formula, case, theory, Ge–O distance of the newly created bond at the product geometry [angstrom], Ge–H distance of the newly created bond at the product geometry [angstrom]
"Ge(110), with one H on each top Ge atom", "etch step (*Ge)(*GeH)Ge(OH)2 + H2O(g) → (*GeH)Ge(OH)3 + *GeH (H2O breaking the Ge-Ge back bond; once the site has reacted with 1 H2O), 1.36 nm² cell", r²SCAN+rVV10, 1.79, 1.53